Simulation summary

Within PET-OMat-S (machine-learned potential), Bi7SbP6Se2 in Cm is found to have an E$_{f}$ of 0.03 eV per atom.
Within MACE-MPA-0 (machine-learned potential), VTa$_{2}$Si$_{2}$ in No. 127 is found to have an E$_{f}$ of -0.55 eV per atom.
Nb$_{3}$W$_{6}$TaMo$_{2}$ in No. 71 was studied in r2SCAN, where its E$_{f}$ equals -0.08 eV per atom.
Within SevenNet-l3i5 (machine-learned potential), Al$_{5}$P$_{2}$As$_{2}$Sb in No. 160 is found to have an E$_{f}$ of -0.46 eV per atom.
Within LDA, B5PAs3Sb in R3m (remark: doubtful: it includes the strain energy of another functional's geometry) is found to have an E$_{f}$ of 0.03 eV per atom.
Fe2Co3Ge in P-3m1 was studied in r2SCAN, where its E$_{f}$ equals -0.23 eV per atom.
HfZrCoAs in P21/m was studied in mBEEF (remark: doubtful: it includes the strain energy of another functional's geometry), where its E$_{f}$ equals -0.83 eV per atom.
Within rSCAN, GaFe$_{3}$N$_{4}$ in No. 215 (remark: doubtful: it includes the strain energy of another functional's geometry) is found to have an E$_{f}$ of 0.07 eV per atom.
Within r2SCAN+SOC, a two-dimensional crystal of HfZrS$_{2}$Te$_{2}$ in No. 12 (1-layer slab) (remark: doubtful: it includes the strain energy of another functional's geometry) is found to have an E$_{f}$ of -1.38 eV per atom.
K$_{4}$MgCdSn$_{2}$ in No. 187 was studied in r2SCAN+rVV10 (remark: doubtful: it includes the strain energy of another functional's geometry), where its E$_{f}$ equals -0.24 eV per atom.
KGeVCl6 in P312 was studied in LDA (remark: doubtful: it includes the strain energy of another functional's geometry), where its E$_{f}$ equals -1.41 eV per atom.
Cd4SeTe3 in Amm2 was studied in LDA, where its E$_{f}$ equals -0.27 eV per atom.
Within LDA, B27 iron monoboride (remark: doubtful: it includes the strain energy of another functional's geometry) is found to have an E$_{f}$ of -0.51 eV per atom. In experiments on FeB (Pnma), the formation enthalpy is -0.377 eV/atom (orthorhombic, 298 K).
Within LDA, PdAsO$_{4}$ in No. 109 (remark: doubtful: it includes the strain energy of another functional's geometry) is found to have an E$_{f}$ of -0.99 eV per atom.
Within r2SCAN, Cu$_{7}$Al in No. 166 is found to have an E$_{f}$ of -0.01 eV per atom.
In2AsSb in I-42d was studied in LDA (remark: doubtful: it includes the strain energy of another functional's geometry), where its E$_{f}$ equals -0.13 eV per atom.
Sc$_{8}$Fe$_{2}$In$_{3}$Ga$_{3}$ in No. 139 was studied in r2SCAN+rVV10, where its E$_{f}$ equals -0.44 eV per atom.
Within PET-OMat-S (machine-learned potential), Rh$_{2}$Cu$_{5}$NiPd$_{4}$ in No. 107 is found to have an E$_{f}$ of -0.02 eV per atom.
Within PBEsol, CoPt$_{3}$Cu$_{5}$ in No. 42 is found to have an E$_{f}$ of -0.04 eV per atom.
Ni$_{6}$TiGe$_{4}$ in No. 187 was studied in LDA (remark: doubtful: it includes the strain energy of another functional's geometry), where its E$_{f}$ equals -0.43 eV per atom.
Within PBEsol, Fe$_{3}$Ge in No. 221 is found to have an E$_{f}$ of -0.13 eV per atom.
Hf$_{2}$N$_{2}$O in No. 12 was studied in MACE-MPA-0 (machine-learned potential), where its E$_{f}$ equals -2.27 eV per atom.
MnNi$_{3}$Te$_{2}$Se$_{2}$ in No. 35 was studied in MS1 (remark: doubtful: it includes the strain energy of another functional's geometry), where its E$_{f}$ equals -0.18 eV per atom.
Within PBEsol, Pt$_{6}$Ni$_{2}$Al in No. 12 is found to have an E$_{f}$ of -0.33 eV per atom.
Within r2SCAN, SrAuAl in No. 62 is found to have an E$_{f}$ of -0.66 eV per atom.
Within r2SCAN+D3(BJ)-ATM+SOC, Y$_{8}$C$_{4}$Bi in No. 12 (remark: doubtful: it includes the strain energy of another functional's geometry) is found to have an E$_{f}$ of -0.51 eV per atom.
Within optB88-vdW, Al$_{2}$B$_{2}$N$_{3}$As in No. 8 (remark: doubtful: it includes the strain energy of another functional's geometry) is found to have an E$_{f}$ of -0.74 eV per atom.
Within OFR2, SrY$_{2}$O$_{4}$ (strontium yttrium oxide) in No. 227 is found to have an E$_{f}$ of -3.44 eV per atom.
GdCo2B2 in I4/mmm was studied in PBEsol, where its E$_{f}$ equals -0.60 eV per atom.
Within SevenNet-l3i5 (machine-learned potential), MgCd2HgSe4 in I-42m is found to have an E$_{f}$ of -0.67 eV per atom.
Within LDA, ordered Ta$_{0.5}$Nb$_{0.5}$N in No. 164 (remark: doubtful: it includes the strain energy of another functional's geometry) is found to have an E$_{f}$ of -1.42 eV per atom.
Nb3Ni in Pm-3n was studied in HSE06, where its E$_{f}$ equals -0.03 eV per atom.